Calculated properties

formula  system  method  remark  common logarithm of the reaction probability per surface collision from the gas phase at 300 °C, layer blocking not included
reaction Ir(C2H4)2(Cp)* → Ir(cyclo[CCHCHCHCH])(C2H4)2* + H* on Ir(111) precovered with 5.6 NH per nm²  1.61 nm² surface supercell  harmonic transition-state theory on RPBE//rev-vdW-DF2  counts from the reactant's rearranged layer; the search may have missed a lower arrangement of the layer; may be too fast, as any rise to the separated fragments isn't counted  -17.3